The reaction Al* + 3 F* + 3 Hhfac(g) → Al vacancy + Al(hfac)3(g) + 3 HF(g) at a top Al atom (originally bonded to 5 F) on amorphous-state AlF3 (1.39 nm² cell) was studied in r2SCAN+rVV10 (remark: this method missed its lab check on which materials etch; one site of one small amorphous model), where its overall energy of reaction per atom etched equals 2.84 eV.
The reaction Al* + 3 F* + NMe3(g) → Al vacancy + AlF3(NMe3)(g) at a top Al atom (originally bonded to 3 O and 3 F) on fluorinated (0001)-oriented alpha-phase Al2O3, fluorine areal density 15.3×10¹⁴ cm⁻² (1.37 nm² cell) was studied in r2SCAN+rVV10 (remark: not checked against measurements), where its overall energy of reaction per atom etched equals 2.73 eV.
The etch reaction ZrF4(s) + 3 HCOOH(g) → ZrF(HCOO)3(g) + 3 HF(g) of bulk solid phase of ZrF4 [C2/c] was studied in RPBE//r2SCAN+rVV10 (remark: only r2SCAN+rVV10 has a lab check's verdict), where its overall energy of reaction per atom etched equals 1.67 eV.